Computed values

| Formula | Space group | Case | Functional | Remark | Highest zone-center phonon [cm-1] |
|---|---|---|---|---|---|
| WAlO$_4$ | C2/m | (010) in-plane biaxial strain of +0.5% | PET-OMat-S+D3(BJ) (machine-learned potential) | doubtful; without LO-TO splitting | 832 |
| GaAl$_3$N$_3$P | Cm | (010) in-plane biaxial strain of +3% | GGA-PBEsol | without LO-TO splitting | 623 |